Calculated properties

RuNb<sub>3</sub>CN<sub>2</sub> [Immm]
functional: PBEsol
lowest optical phonon at the zone centre (negative if imaginary): -92.68 cm⁻¹